Experiment gives FeMoO4 (phase not stated) a formation enthalpy of -1075 kJ/mol, or -1.8569 eV/atom (298 K). With r2SCAN meta-GGA, we obtain for FeMoO4 in P-1 a formation energy of -1.89 eV/atom. Experimentally, Bi2Te2Se (R-3m) has a thermal conductivity of 0.013 W/(cm K), or 1.3 W/(m K) (300 K, lattice part, n-type). Calculations on tetradymite-type Bi2Te2Se in R-3m (temperature: 300) with Boltzmann equation in r2SCAN+rVV10 yield a mean lattice thermal conductivity at 300 K by the Boltzmann equation in r2SCAN of 1.94 W/(m K), a lattice thermal conductivity in r2SCAN at 300 K in the worst direction of 0.71 W/(m K), a ratio of the lattice thermal conductivity in r2SCAN at 300 K in the best direction to that in the worst of 3.61, a mean width of the phonons, as a share of their frequency, in r2SCAN at 300 K of 3.0 % and a share of the lattice thermal conductivity that is tunnelling between modes at 300 K by the Boltzmann equation in r2SCAN of 5.42 %. With r2SCAN meta-GGA, we obtain for BaCd<sub>4</sub>Ge<sub>2</sub> in No. 65 a magnetic moment of 0.00 μB/atom. Calculations on Sr<sub>2</sub>Cu<sub>2</sub>O<sub>5</sub> in No. 55 with HSE06 hybrid DFT yield a calculated least direct gap of 0.76 eV, a density of 5.72 g/cm³ and an energy above competing phases of 136 meV/atom. With r2SCAN meta-GGA, we obtain for CaIn<sub>5</sub>O<sub>8</sub> in No. 166 a formation energy of -1.94 eV/atom. With r2SCAN meta-GGA, we obtain for Cu<sub>3</sub>PSe<sub>2</sub>S<sub>2</sub> in No. 5 a volume of 18.7 Å³/atom. With an optimally tuned hybrid (PBE-based, with a spin-orbit correction), we obtain for CaSnGeO5 in C2/c a calculated excess of the least direct gap over the band gap, by the optimally tuned hybrid of 0.02 eV. With r2SCAN meta-GGA, we obtain for YMg<sub>4</sub>Cu in No. 65 a magnetic moment of 0.00 μB/atom. Calculations on the Ta<sub>3</sub>B<sub>2</sub> (111) surface in No. 127 with r2SCAN meta-GGA yield a work function of 4.57 eV. Calculations on the GdV<sub>6</sub>Sn<sub>6</sub> (10-11) surface in No. 191 with r2SCAN meta-GGA yield a work function of 4.44 eV. Calculations on V6PdGa in Pm-3 (no spin) with r2SCAN meta-GGA yield a bulk modulus of 199 GPa. With r2SCAN meta-GGA, we obtain for the G-phase Nb<sub>6</sub>Co<sub>16</sub>Ge<sub>7</sub> (311) surface a surface energy of 2.31 J/m2. Calculations on Sc3AlN2 in P63/mmc with GGA-PBEsol yield a magnetic moment of 0.00 μB/atom. With r2SCAN+rVV10, we obtain for the Sc<sub>3</sub>Zn<sub>2</sub>Al (100) surface in No. 65 a work function of 3.99 eV. Calculations on Sc2(SeO3)3 in P63/m with r2SCAN+rVV10 yield a density of 3.68 g/cm³, an energy above competing phases of -16 meV/atom and a cohesive energy of 4.99 eV/atom. With r2SCAN+rVV10, we obtain for the AgCd<sub>2</sub>AlTe<sub>4</sub> (110) surface in No. 82 a surface energy of 0.49 J/m2.